Compound & Space group & Functional & Result \\
\hline
orthorhombic Ba2IrO5 & Pnma & DFT-HSE06 & computed minimum direct band gap 2.06 eV \\
tetragonal Mn2FeGa3(102) slab & P4/mmm & DFT-r2SCAN & surface energy σ 1.24 J/m² \\
tetragonal DyAg2Al2(112) slab & P4/nmm & DFT-r2SCAN & surface energy σ 1.16 J/m² \\
tetragonal BeCdGe2P4 & I-4 & DFT-HSE06 & computed minimum direct band gap 2.01 eV; computed E_gap with SO coupling 1.68 eV \\